Simulation summary

r2SCAN+rVV10 gives HBr on the bare ruthenium (10-10) surface (coverage 1.09 per nm², reacted: split into Br (on Ru) and H (on Ru), 1 Br-H bond opened) (remark: this method missed its lab check; other products may be lower) a reactive adsorption energy from the gas (negative if exothermic) of -2.88 eV.
r2SCAN+rVV10 predicts that SiMe3(NHSiMe3) adsorbed on bare bixbyite In2O3(111) (coverage 0.56 per nm², reacted: split into Si2C5H16N (on O) and CH3 (on O), 1 Si-C bond opened) (remark: not checked against measurements; electrons probably enter the slab's conduction band, so it's sensitive to the cell and method; other products may be lower) has a reactive adsorption energy from the gas (negative if exothermic) of -2.12 eV.
ωB97M-V//r2SCAN+rVV10 gives SiH3(NMe2) adsorbed on Ge(100)-(2×1), with one SH and one H on each dimer, and every SH on the same side of the row (coverage 0.78 per nm², reacted: SiC2H10N (with H from the surface, unbound)) (remark: not checked against measurements; other products may be lower) a reactive adsorption energy from the gas (negative if exothermic) of -0.43 eV.
ωB97M-V//r2SCAN+rVV10 gives CO adsorbed at the a-Si3N4 surface with 4.3 nm⁻² F and 4.3 nm⁻² NH (coverage 0.86 per nm², reacted: its C on 1 N and 1 Si, inserted into a surface bond, and in the surface 1 Si-N bond opened) (remark: not checked against measurements; one small patch, and a learned potential made the glass; the surface is metastable, as it has a lower form; other products may be lower) a reactive adsorption energy from the gas (negative if exothermic) of -0.13 eV.
RPBE-D3//r2SCAN+rVV10 predicts that atomic N adsorbed on α-cristobalite SiO2(101) with 4.9 NH2 per nm² (coverage 0.61 per nm², reacted: N2H2 (with NH2 from the surface, on Si)) (remark: not checked against measurements; the surface is metastable, as it has a lower form; other products may be lower) has a reactive adsorption energy from the gas (negative if exothermic) of -2.63 eV.
HSE06-D3//r2SCAN+rVV10 predicts that Cl2 on hydroxylated wz-ZnO(0001) with 5.6 nm⁻² bridging OH (coverage 0.92 per nm², reacted: split into Cl (on Zn) and Cl (on O and Zn), 1 Cl-Cl bond opened) (remark: not checked against measurements; the slab has an unscreened polarization field; other products may be lower) has a reactive adsorption energy from the gas (negative if exothermic) of -2.37 eV.
rev-vdW-DF2 predicts that SiH2Cl2 adsorbed on bare tetragonal W2N(001), of the β-Mo2N type (coverage 0.68 per nm², reacted: split into SiCl (on W), 2 × H (on W) and Cl (on W), 2 Si-H and 1 Si-Cl bonds opened) (remark: the same calculation in r2SCAN+rVV10 missed its lab check; the surface is metastable, as it has a lower form; other products may be lower) has a reactive adsorption energy from the gas (negative if exothermic) of -4.20 eV.
RPBE-D3//r2SCAN+rVV10 predicts that SiMe3F adsorbed on bare monoclinic ZrO2(-111) (coverage 0.75 per nm², reacted: split into SiC3H9 (on O) and F (on Zr), 1 Si-F bond opened) (remark: not checked against measurements; other products may be lower) has a reactive adsorption energy from the gas (negative if exothermic) of -1.64 eV.
ωB97M-V//r2SCAN+rVV10 gives MeOH adsorbed on bare diamond(100), with symmetric dimers (2×1) (coverage 0.99 per nm², reacted: split into CH3O (on C) and H (on C), 1 O-H bond opened) (remark: the same calculation in r2SCAN+rVV10 missed its lab check; other products may be lower) a reactive adsorption energy from the gas (negative if exothermic) of -3.56 eV.
HSE06-D3//r2SCAN+rVV10 gives Zr(NMe2)4 adsorbed on GaN(0001), with OH on three in four of the top Ga atoms and H2O on the rest (coverage 0.95 per nm², reacted: ZrC8H26N4 (with H2 from the surface, on O)) (remark: not checked against measurements; the slab has an unscreened polarization field; the surface is metastable, as it has a lower form; other products may be lower) a reactive adsorption energy from the gas (negative if exothermic) of -3.17 eV.
r2SCAN+rVV10 gives H2Se adsorbed on a bare TiSi2 (C54) (001) slab (coverage 0.64 per nm², reacted: split into SeH (on Si and Ti) and H (on Si and Ti), 1 Se-H bond opened) (remark: not checked against measurements; the thin slab distorts; the surface is metastable, as it has a lower form; other products may be lower) a reactive adsorption energy from the gas (negative if exothermic) of -1.98 eV.
r2SCAN+rVV10 gives TEGa adsorbed on the pristine Al(111) surface (coverage 0.91 per nm², reacted: split into GaC4H10 (on Al) and C2H5 (on Al), 1 Ga-C bond opened) (remark: this method missed its lab check; other products may be lower) a reactive adsorption energy from the gas (negative if exothermic) of -0.96 eV.
r2SCAN+rVV10 gives adsorbed acacH (enol) on the bare IrO2(110) surface (coverage 0.83 per nm², reacted: split into C5H7O2 (on Ir) and H (on O), 1 C-H bond opened) (remark: this method missed its lab check; the thin slab distorts; other products may be lower) a reactive adsorption energy from the gas (negative if exothermic) of -4.42 eV.
r2SCAN+rVV10 gives WCl5 adsorbate on a hydroxylated Y2O3(111) surface (bixbyite structure) with a bridging OH coverage of 3.1 per nm² (coverage 0.52 per nm², reacted: split into WCl4 (on O and Y) and Cl (on Y), 1 W-Cl bond opened) (remark: not checked against measurements; other products may be lower) a reactive adsorption energy from the gas (negative if exothermic) of -4.87 eV.
rev-vdW-DF2//r2SCAN+rVV10 predicts that SiH2Cl2 adsorbate on a clean amorphous Al2O3 substrate (coverage 0.90 per nm², reacted: split into SiH2Cl (on O) and Cl (on Al), 1 Si-Cl bond opened) (remark: not checked against measurements; one small patch, and a learned potential made the glass; other products may be lower) has a reactive adsorption energy from the gas (negative if exothermic) of -2.30 eV.
rev-vdW-DF2 gives InMe3 adsorbed on Pt(111), with a quarter layer of O in fcc hollows (2×2) (coverage 0.94 per nm², reacted: split into InCH3 (on O and Pt), CH3 (on Pt) and CH3 (on O), 2 In-C bonds opened) (remark: not checked against measurements; other products may be lower) a reactive adsorption energy from the gas (negative if exothermic) of -3.87 eV.
ωB97M-V//r2SCAN+rVV10 gives adsorption structure of NF3 on bare, non-hydroxylated m-HfO2(001) (coverage 0.95 per nm², reacted: split into N (on O) and 3 × F (on Hf), 3 F-N bonds opened) (remark: not checked against measurements; the surface is metastable, as it has a lower form; other products may be lower) a reactive adsorption energy from the gas (negative if exothermic) of -8.67 eV.
HSE06-D3//r2SCAN+rVV10 predicts that WF6 adsorbed on unpassivated 4H-SiC(11-20) (coverage 0.93 per nm², reacted: split into WF4 (on C and Si) and 2 × F (on Si), 2 W-F bonds opened) (remark: the same calculation in r2SCAN+rVV10 missed its lab check; other products may be lower) has a reactive adsorption energy from the gas (negative if exothermic) of -5.00 eV.
HSE06-D3//r2SCAN+rVV10 gives H2O2 adsorbed on Si(111), with one Cl on each top Si atom (coverage 0.87 per nm², reacted: split into OH2 (unbound) and O (on Si), 1 O-O and 1 O-H bonds opened and 1 O-H bond formed) (remark: not checked against measurements; other products may be lower) a reactive adsorption energy from the gas (negative if exothermic) of -4.26 eV.
rev-vdW-DF2//r2SCAN+rVV10 predicts that SiH2Cl2 adsorbed on OH/H2O-terminated AlN(0001), 3 OH and 1 H2O per 4 top Al atoms (coverage 1.00 per nm², reacted: split into SiH2Cl (on O) and Cl (unbound), 1 Si-Cl bond opened) (remark: not checked against measurements; the slab has an unscreened polarization field; the surface is metastable, as it has a lower form; other products may be lower) has a reactive adsorption energy from the gas (negative if exothermic) of -1.20 eV.
r2SCAN+rVV10 gives clean In0.5Ga0.5As(110) with adsorbed Cl2 (coverage 0.69 per nm², reacted: split into Cl (on In) and Cl (on As), 1 Cl-Cl bond opened) (remark: this method missed its lab check; the alloy is an ordered stand-in; other products may be lower) a reactive adsorption energy from the gas (negative if exothermic) of -3.37 eV.
RPBE-D3//r2SCAN+rVV10 predicts that GaEt3 adsorbed on bare rutile SnO2(110) (coverage 0.78 per nm², reacted: split into GaC4H10 (on O) and C2H5 (on O), 1 Ga-C bond opened) (remark: not checked against measurements; electrons probably enter the slab's conduction band, so it's sensitive to the cell and method; depends on the slab's thickness; other products may be lower) has a reactive adsorption energy from the gas (negative if exothermic) of -3.32 eV.
ωB97M-V//r2SCAN+rVV10 predicts that Zr(NEtMe)4 adsorbed on Si0.5Ge0.5(100), with OH on each dimer's Si and H on its Ge, on alternate sides of the row (coverage 0.41 per nm², reacted: ZrC12H33N4 (with H from the surface, on O)) (remark: not checked against measurements; one random arrangement of the alloy; other products may be lower) has a reactive adsorption energy from the gas (negative if exothermic) of -2.51 eV.
r2SCAN+rVV10 predicts that clean TaC(100) with adsorbed SiH2Cl2 (coverage 0.78 per nm², reacted: split into SiH2Cl (on C and Ta) and Cl (on Ta), 1 Si-Cl bond opened) (remark: this method missed its lab check; other products may be lower) has a reactive adsorption energy from the gas (negative if exothermic) of -2.04 eV.